Task: estimate the PBE0 result for N on O's site next to a vacancy of O in alpha-quartz GeO2 (P3121) (remark: N_O–v_O(0) has rearranged away from the named sites; N_O–v_O(-1) has rearranged away from the named sites).
Answer: charge-state transition level (−1/0) referenced to the VBM 4.49 eV

Q: What does r²SCAN give for an isolated Bi impurity in fcc iridium (remark: it replaces Ir)?
A: The solution energy relative to the elemental solute is 2.94 eV, the enthalpy of solution at saturation is 3.02 eV, the solute-induced volume change is 8.3 Å³ per solute atom and the maximum binding energy between the solute and a neighbouring vacancy is 0.71 eV.